When a sheet of Ge2SeTe is calculated with rev-vdW-DF2 (remark: doubtful), the me* is 0.36 m_e. When Au2BiScO4 in P-3m1, No. 164 is calculated with mBJ, the me* is 0.63 m_e. We ran DFT (PBE) on YLuSi2O7 in C2, No. 5 (uniaxial [001] strain of +1%) and found that its me* is 0.48 m_e. When Mg3Zn3As4 in P-42m is calculated with r2SCAN meta-GGA, the me* is 0.18 m_e. When TiSiC2 in P3m1, No. 156 is calculated with DFT-LDA, the me* is 0.24 m_e. We ran PBE+D3(BJ) on LaScTe3 in P3m1, No. 156 (same cell size and shape as LaAlTe3) and found that its me* is 2.35 m_e. We ran DFT (PBEsol) on La3Al3N2O6 in Cm, No. 8 (uniaxial [001] strain of -2.4%) and found that its me* is 0.47 m_e. We ran DFT (PBEsol) on HgCd2Zn2S5 in R3m, No. 160 and found that its me* is 0.09 m_e. We ran DFT-LDA on AlB3N3P in Pmm2, No. 25 (remark: doubtful) and found that its me* is 0.59 m_e. When Ge5SiN8 in R-3m, No. 166 (under uniaxial strain of -3.6% in the [1-100] direction, other dimensions fixed) is calculated with rSCAN, the me* is 0.35 m_e. When SrTiO3 in P4mm (+1.6% biaxial strain in the (001) plane) is calculated with DFT (PBEsol), the me* is 0.56 m_e. Measurements on SrTiO3 (phase not stated) find an electron mass of 5 m_e (1.4e+20 carriers per cm³, 0.3 to 4 K, density-of-states, all ellipsoids, n-type, electronic heat capacity). We ran DFT (PBEsol) on MgZnSe2 in Cm (+2.4% uniaxial strain along [001]) and found that its me* is 0.14 m_e. We ran DFT (PBE) on Ge2Si in Imm2, No. 44 (remark: doubtful) and found that its me* is 0.13 m_e. We ran LDA (VWN) on HfZrS4 in P-3m1, No. 164 (uniaxial [1-100] strain of -0.8%) (remark: doubtful) and found that its me* is 0.51 m_e. When SnC3O8 in Cmmm, No. 65 is calculated with DFT (PBE) (remark: doubtful: the gap is so narrow that the bands may be inverted), the me* is 0.45 m_e. We ran DFT (PBE) on NaBa2Ta3O10 in P4/mmm, No. 123 and found that its me* is 0.42 m_e.